Calculated properties

| Crystal | Space group | Case | Theory | Result |
|---|---|---|---|---|
| ZrCu2Ga | Fm-3m | -2.25% uniaxial strain along [111], other dimensions held | SevenNet-0 (machine-learned potential) | strain energy per atom 3.388 meV per atom; uniaxial normal stress (compression negative) -3.315 GPa |
| BaPbWO₆ | P312 | - | r²SCAN+rVV10 | formation energy per atom -2.16 eV atom⁻¹ |